crystal  system  method  remark  0/-1 trap level above the valence band edge of 4H-SiC [eV]
C at the Si site near the interface of nitrided SiO$_2$ over 4H-SiC(11$\bar{2}$0)  site coordinated to 4 C in the 4H-SiC layer, at a distance of 3.7 Å from interface 1  TASK  one site in one model; the same calculation in HSE06 missed its lab check  2.90